According to r2SCAN+rVV10, the reaction O-Hf(C5H5)(NMe2)2* + O3 → O-Hf(NMe2)2(C5H5O3)* (oxidant's insertion; following O-H* + HfCp(NMe2)3 → O-Hf(C5H5)(NMe2)2* + HNMe2; the grafted Hf is bonded to one O of the surface) on hydroxylated (101) surface of α-cristobalite SiO2, 4.9 OH nm⁻², all single silanols (1.63 nm² simulation cell) (remark: not checked against measurements; a lower path may exist; a spin crossing wasn't calculated; one determinant describes ozone poorly) has a transition-state energy (relative to the separated reactants) of -0.21 eV and a reverse barrier of 0.64 eV.

According to ωB97M-V//r2SCAN+rVV10, the reaction O-[C5H13O2Si]* + Ru(EtCp)2 → O-Ru(EtCp)* + [C5H13O2Si]EtCp* (Ru(EtCp)2 = bis(ethylcyclopentadienyl)ruthenium) at a full inhibitor layer of trimethoxy(propyl)silane (bound by Si(nPr)(OMe)3 + H* → SiC5H13O2* + CH4O; 2.5 per nm²), less one molecule per cell, on amorphous HfO2 surface with an OH density of 6.7 nm⁻² (1.19 nm² periodic slab model) (remark: not checked against measurements; from a constrained structure, not a true saddle; one patch of a glass that a learned potential made) has a transition-state energy (relative to the separated reactants) of 4.95 eV and an activation barrier (from the adsorbed state) of 6.11 eV.

At the ωB97M-V//r2SCAN+rVV10 level, the reaction [C6H6N]* + W(CO)6 → [C6H6N]W(CO)5* + CO at a full inhibitor layer of aniline (bound by aniline + OH* → C6H6N* + H2O; 4.5 per nm²) on amorphous Al2O3 with 7.2 OH per nm² (1.11 nm² cell) (remark: not checked against measurements; a structure isn't fully relaxed; from a constrained structure, not a true saddle; one patch of a glass that a learned potential made; the slab has a lower form) shows a transition-state energy (relative to the separated reactants) of 4.48 eV and an activation barrier (from the adsorbed state) of 4.89 eV.

At the optB88-vdW//r2SCAN+rVV10 level, the reaction N-H* + HfCp2Me2 → N-Hf(C5H5)2Me* + CH4 (HfCp2Me2 = bis(cyclopentadienyl)dimethylhafnium) at a full inhibitor layer of acetylacetone (enol) (bound by Hacac + NH2* → C5H7O2* + NH3; 3.4 per nm²) on amorphous Si3N4, surface groups: 4.3 NH2/nm² + 4.3 NH/nm² (1.16 nm² periodic slab model) (remark: not checked against measurements; from a constrained structure, not a true saddle; its edge-sharing tetrahedra may be unusually reactive; one patch of a glass that a learned potential made; the slab has a lower form) shows a transition-state energy (relative to the separated reactants) of 7.22 eV, an activation barrier (from the adsorbed state) of 8.14 eV and a shift of the transition-state energy by the inhibitor (inhibited less uninhibited surface, each at its best site) of 7.26 eV.

At the r2SCAN+rVV10 level, the reaction HfCp(NMe2)3 → Hf(C5H5)(NMe2)2* + NMe2* (HfCp(NMe2)3 = (cyclopentadienyl)tris(dimethylamido)hafnium) at a full inhibitor layer of 1,3-dimethylimidazol-2-ylidene (bound by IMe → C5H7N2* + ½ H2; 3.4 per nm²) on bare W(110) (1.48 nm² cell) (remark: not checked against measurements; from a constrained structure, not a true saddle; the inhibitors move aside, over an unknown barrier) shows a transition-state energy (relative to the separated reactants) of 4.82 eV, an activation barrier (from the adsorbed state) of 5.66 eV and a shift of the transition-state energy by the inhibitor (inhibited less uninhibited surface, each at its best site) of 7.79 eV.

At the r2SCAN+rVV10 level, the reaction [C4H9N]H* + Ru(EtCp)2 → [C4H9N]Ru(EtCp)* + EtCpH (Ru(EtCp)2 = bis(ethylcyclopentadienyl)ruthenium) at a full inhibitor layer of butylamine (bound by BuNH2 → C4H10N* + ½ H2; 2.5 per nm²) on bare (0001) face of ruthenium (1.57 nm² periodic slab model) (remark: not checked against measurements; an unconfirmed saddle) shows a transition-state energy (relative to the separated reactants) of 2.09 eV and an activation barrier (from the adsorbed state) of 3.00 eV.